Simulation summary

thermal ALD of Ru on Ru(0001) from Ru(acac)3, then NH3, then H2, doses: 10 Pa for 2 s then 100 Pa for 10 s then 100 Pa for 10 s, with 5 s purges, acac: acetylacetonate
functional: a mean-field microkinetic model on RPBE//rev-vdW-DF2 (worse than guessing on published processes)
remark: this model missed its lab check; the model has no sink for the precursor's carbon, so any that stays limits growth; no growth of Ru; that may be false, as this functional puts deposition too far uphill
net Ru growth per cycle (100 °C): 0.00 atoms/nm²
net Ru growth per cycle (200 °C): 0.00 atoms/nm²
net Ru growth per cycle (300 °C): 0.00 atoms/nm²
net Ru growth per cycle (400 °C): 0.00 atoms/nm²